isolated slab with 4 metal-atom layers built from bulk P42/nmc Hf₀.₅Zr₀.₅O₂ in the (001) orientation, indices based on a 3.6 × 3.6 × 5.2 Å unit cell, layered Hf/Zr ordering, bare surfaces by one-shot HSE06 on r2SCAN+rVV10 orbitals and geometries (remark: not checked against measurements; it may have no barrier to the lower form; only metastable; the k-mesh can miss a band edge) -> ionisation energy (mean of both faces) 8.39 eV, electron affinity (mean of both faces) 3.04 eV, calculated band gap (counting any surface states) 5.34 eV
freestanding (111)-oriented monoclinic HfO₂ (P21/c) thin film with a thickness of 5 cation layers, 49 Å² surface cell, 3 NH₃ added to each of the top and bottom faces by one-shot HSE06 on r2SCAN+rVV10 orbitals and geometries (remark: this method missed its lab check; sensitive to the arrangement of H; the k-mesh can miss a band edge) -> ionisation energy (from the bulk band edge, mean of both faces) 5.21 eV
a free-standing (100) film of 6 cation layers cut from polar orthorhombic (Pca21) ZrO2, polar axis c, with 1 × (O added as a peroxide) on each face per 26 Å² cell by HSE06 on r2SCAN+rVV10 geometries (remark: this method missed its lab check; it may have no barrier to the lower form; only metastable; the k-mesh can miss a band edge) -> ionisation energy (from the bulk band edge, mean of both faces) 8.45 eV